Calculated properties

Formula & Case & Functional & Remark & Result \\
\hline
bare W(110) & ordered monolayer of the amine C10H6F17N (R-NH2 → RNH2*, R = 1H,1H,2H,2H-perfluorodecyl), 3.54 molecules per nm², 1 per cell & rev-vdW-DF2 & this kind of calculation missed its lab check; such tilts were far too large & tail-group tilt (from surface normal) 26 degrees \\
SiO$_2$(101) surface in the α-cristobalite phase with a silanol number of 4.9 OH/nm² (single silanols) & etch step (*O)2SnF2 + HCl(g) → (*O)SnClF2 + *OH (HCl breaking the Sn-O back bond; once the site has reacted with 1 HF; Sn in place of the reacting Si atom; the site also has a dative bond to *OH), 1.63 nm² supercell & r2SCAN+rVV10 & - & pre-reaction highest occupied energy level of the slab with respect to vacuum -8.36 eV; slab LUMO energy vs. vacuum before the reaction step -3.52 eV \\
Ti(HCl)(NH$_2$)Cl$_3$* → Ti(NH$_2$)Cl$_3$* + HCl* on N/Ti-terminated TiN(100) & - & harmonic transition-state theory on RPBE//rev-vdW-DF2 & freeing the products takes more than this barrier; only an estimate, as no saddle converged; a reactant or product has no intact minimum & 200 °C forward rate constant, log10(k/s⁻¹) 13.0; 300 °C forward rate constant, log10(k/s⁻¹) 12.9; 400 °C forward rate constant, log10(k/s⁻¹) 12.8 \\
fluorine-on-oxygen substitutional defect in amorphous indium-gallium-zinc oxide (In:Ga:Zn molar ratio of 1:2:1) & averaged over sites & DD-PBE0 & a learned potential made the glass; not checked against measurements; some of its traps are shallow in r2SCAN, and may ionise in a larger cell & charge-state transition level (−/+) under the CBM -0.11 eV \\
Al at an W site in a-W$_2$N & averaged over sites & RPBE on r2SCAN geometries & not checked against measurements; a learned potential made the glass & substitution energy relative to bulk Al and bulk W -0.59 eV \\
NH$_2$/NH-terminated β-Si$_3$N$_4$(0001) (6.0 NH$_2$ nm⁻², 6.0 NH nm⁻²) & reaction N-SiH(NMe2)2* + H → N-SiH(NMe2)* + HNMe2 (ligand's removal by a hydrogen atom; following N-H* + SiH(NMe2)3 → N-SiH(NMe2)2* + HNMe2; the grafted Si is bonded to one NH of the surface), surface cell area 1.50 nm² & HSE06-D3(BJ)//r2SCAN+rVV10 & not checked against measurements & pre-reaction adsorption energy, negative when bound -0.07 eV; energy of the separated products relative to the separated reactants 0.07 eV \\
GaAs (F-43m) with 6.25% of the Ga atoms replaced by Si (1.4×10²¹ cm⁻³) & neutral dopants arranged periodically, fixed undoped r2SCAN cell, without spin-orbit interaction & DFT-r2SCAN & not checked against measurements & rms electron–impurity matrix element times supercell volume at momentum transfer 1.11 Å⁻¹, 0.41 eV from the band edge 32 eV Å³ \\
clean RuAl(110) & C atom (in C4H10AlO; bonded to 3 H and Al) of reacted AlMe2(OiPr) (split into C4H10AlO (on Al and Ru) and CH3 (on Ru)), surface coverage 1.00 nm⁻² & PBEsol ΔSCF on r2SCAN+rVV10 geometries & its lab check passed, but had no case like this; other products may be lower; the hole is probably overscreened in this small cell & Fermi-referenced C 1s XPS binding energy calibrated to a single measured peak 283.70 eV \\
O$_2$ as a molecular interstitial in an amorphous Ga$_2$O$_3$ matrix & relative to O$_2$ gas with E$_F$ at the conduction band minimum, for a void-adjacent site whose q = 0 configuration is triplet O$_2$ with neither O metal-bound & HISS & a learned potential made the glass; not checked against measurements, and a related check on crystals missed; without dispersion; one site in one model & E$_f$ (q = 0) 1.67 eV; E$_f$ (q = -1) 0.25 eV; E$_f$ (q = -2) -1.83 eV \\
C2H2 adsorbed on fluorinated monoclinic HfO2(-111), with 18.3 F per nm² & coverage 0.76 per nm², intact & rev-vdW-DF2//r2SCAN+rVV10 & not checked against measurements; the surface is metastable, as it has a lower form & binding energy to the surface (negative if bound) -0.27 eV \\
Si(110), with one F on each top Si atom & etch step (*Si)(*SiF)2SiF + HF(g) → (*Si)(*SiF)SiF2 + *SiHF (HF breaking the Si-Si chain bond), 1.25 nm² cell & HSE06-D3(BJ)//r2SCAN+rVV10 with a CCSD(T) cluster correction & not checked against measurements & initial-state adsorption energy E$_{ad}$ (negative for binding) -0.18 eV; product energy minus the sum of the isolated reactant energies -0.24 eV \\
SiCl$_4$ adsorbed on the clean Ni(100) surface & molecularly adsorbed at 1.04 per nm² & r2SCAN+rVV10 & at best metastable, as a reacted form is lower in r2SCAN+rVV10 & deformation energy of the substrate 0.13 eV; adsorbate strain energy (distortion/interaction analysis) 0.03 eV; adsorbate-surface interaction energy E$_{int}$ at the adsorbed geometry -0.87 eV; nonlocal dispersion component of E$_{ads}$ -0.49 eV; ΔE$_{ZPE}$ on adsorption 0.01 eV; highest harmonic wavenumber of the adsorbate 617 cm-1 \\